At the r2SCAN meta-GGA level, Rh2HfSi [Cmcm] shows a V/N of 15.1 Å³ per atom.